Calculated properties

Formula, System, Functional, Remark, Result
"CCHC* on CN-precovered Ru(0001), 3.9 CN nm⁻²", 1.02 nm² surface supercell, optB88-vdW//rev-vdW-DF2, "the same calculation in rev-vdW-DF2 missed its lab check on clean surfaces; the layer rearranges into a higher form than its reference, and a lower one may exist", formation energy (against CH4(g) and H2(g)) 3.82 eV; change in adsorption energy from the clean surface (positive if weaker) 0.40 eV
CH3NH adsorbed on the Si-terminated CoSi2(111) surface, -, rev-vdW-DF2, this method missed its lab check, "formation energy (against CH4(g), NH3(g) and H2(g)) -0.02 eV"
atomic O on Cp-precovered Mo(110) (2.3 Cp/nm²), 1.75 nm² surface supercell, r²SCAN+rVV10//rev-vdW-DF2, the same calculation in rev-vdW-DF2 missed its lab check on clean surfaces, formation energy (against H2O(g) and H2(g)) -1.99 eV
one H trapped in an O vacancy in amorphous InGaZnO4, "avg. of 4 sites, NN = 3 In + 1 Ga, ε_F at CBM, vs. 1/2 O2 and 1/2 H2", HSE06, a learned potential made the glass; not checked against measurements, formation energy (charge +1) 3.20 eV
atomic P adsorbed on Ru/Si-terminated CsCl-type RuSi(110), -, RPBE//rev-vdW-DF2, the same calculation in rev-vdW-DF2 missed its lab check, formation energy (against PH3(g) and H2(g)) -0.37 eV
hydrogen interstitial (H_i) in a-In-Ga-Zn-O with In:Ga:Zn = 4:1:1, "mean over 7 sites with 2 In around the site, Fermi level at the conduction band minimum, against ½H2", HSE06, a learned potential made the glass; not checked against measurements, "formation energy (charge -1, counting only the hydride at -1) 1.16 eV"
nitrogen vacancy (V_N) in the vicinity of the Al2O3/GaN(0001) interface, "6.2 Å into the GaN from interface 2, the N face, (000-1), of GaN against Al2O3, at a site bonded to 4 Ga, Fermi level at the VBM of GaN, against N2 molecules", r²SCAN, one site in one model; not checked against measurements, formation energy (charge +3) 2.19 eV; formation energy (charge +2) 2.04 eV; formation energy (charge +1) 1.88 eV; formation energy (charge 0) 4.22 eV; formation energy (charge -1) 6.74 eV
interstitial O in amorphous In-Ga oxide (In:Ga = 3:1), "at a site where it rests at charge 0 as a peroxide ion, with O bonded to In at 2.12 Å, In at 2.13 Å, In at 2.63 Å, and O bonded to In at 2.16 Å, In at 2.41 Å, In at 2.54 Å, Fermi level at the conduction band minimum, against ½O2", DD-PBE0, "a learned potential made the glass; not checked against measurements, and a related check on crystals missed; one site in one model", formation energy (charge 0) 0.87 eV; formation energy (charge -2) -0.81 eV
Al/Ir-terminated IrAl(110) with adsorbed Al(CH3)3Cl, -, r²SCAN+rVV10//rev-vdW-DF2, the same calculation in rev-vdW-DF2 missed its lab check, "formation energy (against Al(s), CH4(g), HCl(g) and H2(g)) -0.54 eV"
"RhCl* on CO-precovered Rh(211), 5.6 CO nm⁻²", 1.07 nm² surface supercell, RPBE//rev-vdW-DF2, the same calculation in rev-vdW-DF2 missed its lab check on clean surfaces, "formation energy (against Rh(s), HCl(g) and H2(g)) -0.03 eV; change in adsorption energy from the clean surface (positive if weaker) 0.73 eV"
oxygen interstitial (O_i) in a-In-Ga-Zn-O with In:Ga:Zn = 3:2:1, "at a site where it rests at charge 0 as a peroxide ion, with O bonded to Zn at 2.10 Å, In at 2.13 Å, In at 2.37 Å, and O bonded to Ga at 2.08 Å, In at 2.27 Å, In at 2.58 Å, Fermi level at the conduction band minimum, against ½O2", DD-PBE0, "a learned potential made the glass; not checked against measurements, and a related check on crystals missed; a single hole may be bound too weakly; one site in one model", formation energy (charge -1) 0.48 eV
acac adsorbed on Co/Si-terminated CoSi(100), acac: acetylacetonate, rev-vdW-DF2, this method missed its lab check, "formation energy (against CH4(g), H2O(g) and H2(g)) 3.60 eV"
Mo(CO)5 adsorbed on the Si-terminated Mo3Si(110) surface, -, rev-vdW-DF2, this method missed its lab check; a bond is so stretched that an adsorbate may be little more than its pieces, "formation energy (against Mo(s), CH4(g), H2O(g) and H2(g)) 7.76 eV"
interstitial O in non-crystalline In-Ga oxide of metal ratio In:Ga = 2:1, "at a site where it rests at charge 0 as a peroxide ion, with O bonded to In at 2.12 Å, In at 2.19 Å, and O bonded to In at 2.22 Å, In at 2.25 Å, In at 2.35 Å, Fermi level at the conduction band minimum, against ½O2", r²SCAN, "a learned potential made the glass; not checked against measurements, and a related check on crystals missed; a single hole may be bound too weakly; one site in one model", formation energy (charge -1) 0.50 eV
"O vacancy filled by one H in amorphous In-Ga-Zn oxide, In:Ga:Zn atomic ratio 3:1:1", "site-averaged, E_F at the CBM, relative to ½O2 and ½H2", HISS, a learned potential made the glass; not checked against measurements, formation energy (charge +1) 3.26 eV
substitutional fluorine impurity (F_O) in amorphous In-Ga-Zn-O of composition In:Ga:Zn = 3:1:2, "site-averaged, E_F at the CBM, relative to ½F2 and ½O2", HSE06 (relaxed in HSE06), "a learned potential made the glass; not checked against measurements; some sites trap no further electrons; some of its traps are shallow in r2SCAN, and may ionise in a larger cell", formation energy (charge -1) 0.60 eV
H interstitial near the nitrided SiO2/4H-SiC interface on the polar faces, "1.1 Å into the amorphous SiO2 from interface 1, the Si face, (0001), of 4H-SiC against nitrided SiO2, bonded to 1 C at charge +2, bonded to 1 Si at charge -1, Fermi level at the VBM of 4H-SiC, against H2 molecules", HISS, one site in one model; includes a wider rearrangement of the stack; not checked against measurements, formation energy (charge +2) -2.85 eV
fluorine interstitial (F_i) in a-In-Ga-Zn-O with In:Ga:Zn = 5:1:6, "fluoride site in the -1 state, F–cation distances 2.09 Å (In) and 2.09 Å (Zn), E_F at the CB edge, ref. ½F2", DD-PBE0, a learned potential made the glass; not checked against measurements; one site in one model, formation energy (charge -1) -3.34 eV
substitutional fluorine impurity (F_O) in amorphous In-Ga-Zn-O of composition In:Ga:Zn = 2:1:2, "original O coordination: 1 Ga at 1.94 Å, 2 Zn at 1.98 and 1.99 Å, 1 In at 2.22 Å, electron chemical potential at the CBM, referred to half a molecule each of F2 and O2", HSE06, a learned potential made the glass; not checked against measurements; one site in one model; in a larger cell the conduction band may take its electrons, formation energy (charge -1) 1.52 eV
water interstitial (H2O or 2 OH) in amorphous In-Ga-Zn oxide of atomic ratio In:Ga:Zn = 2:1:3, "at a site beside a void where it rests at charge 0 as two hydroxyls, with O bonded to Zn at 2.08 Å, In at 2.20 Å, In at 2.30 Å, and O bonded to Zn at 2.00 Å, Zn at 2.01 Å, Zn at 2.31 Å, Fermi level at the conduction band minimum, against water vapour", r²SCAN, "a learned potential made the glass; not checked against measurements, and a related check on crystals missed; without dispersion; one site in one model; includes a lasting rearrangement of the glass", formation energy (charge 0) -1.20 eV
water interstitial (H2O or 2 OH) in amorphous In-Ga-Zn oxide of atomic ratio In:Ga:Zn = 4:2:3, "at a site beside a void where it rests at charge 0 as two hydroxyls, with O bonded to Zn at 2.12 Å, In at 2.18 Å, In at 2.21 Å, and O bonded to In at 2.19 Å, In at 2.25 Å, In at 2.43 Å, Fermi level at the conduction band minimum, against water vapour", HSE06, "a learned potential made the glass; not checked against measurements, and a related check on crystals missed; without dispersion; one site in one model", formation energy (charge 0) -0.91 eV
interstitial hydrogen near the interface between amorphous HfO2 and the underlying amorphous In3GaZn2O8, "2.9 Å into a-HfO2 from interface 2, q = +1: 1 O neighbors, q = -1: 2 Hf + 1 Zn neighbors, E_F = E_VBM(a-In3GaZn2O8), H2 molecule reference", r²SCAN, one site in one model; its depth differs with its charge; not checked against measurements, formation energy (charge -1) 3.26 eV
CH3N on the Si-terminated C49-TiSi2(021) surface (a < c < b), -, r²SCAN+rVV10//rev-vdW-DF2, the same calculation in rev-vdW-DF2 missed its lab check, "formation energy (against CH4(g), NH3(g) and H2(g)) 0.15 eV"
CCHCHCHCHC on Ir(111) with 5.8 preadsorbed O atoms per nm², 1.03 nm² surface supercell, rev-vdW-DF2, this method missed its lab check on clean surfaces, formation energy (against CH4(g) and H2(g)) 6.44 eV; change in adsorption energy from the clean surface (positive if weaker) 1.14 eV